Simulation summary

Task: estimate the r2SCAN result for V_O + 2 H near the a-Al<sub>2</sub>O<sub>3</sub>/a-InGaZnO<sub>4</sub> interface (0.6 Å into the amorphous Al2O3 from interface 1) (remark: one site in one model; a lower structure may be missing; the passivant doesn't stay bonded at the defect; not checked against measurements).
Answer: E<sub>bind</sub>(2 H) referenced to free atoms, positive for binding, at E<sub>F</sub> = E<sub>V</sub> of a-InGaZnO<sub>4</sub> 8.23 eV, binding energy of 2 H relative to free atoms (positive = bound), with the Fermi level at midgap of amorphous InGaZnO<sub>4</sub> 6.72 eV and total energy gain from adding 2 free H atoms, with the Fermi level at the bottom of the conduction band of amorphous InGaZnO<sub>4</sub> 5.21 eV

Task: estimate the HISS result for V_GaH_2 near the interface of amorphous SiO<sub>2</sub> on amorphous InGaZnO<sub>4</sub> (2.6 Å into the amorphous InGaZnO4 from interface 1) (remark: one site in one model; the defect moves or rebonds away from this site; includes a wider rearrangement of the stack; not checked against measurements).
Answer: binding energy of 2 H relative to free atoms (positive = bound), in charge state +2 before and after 8.57 eV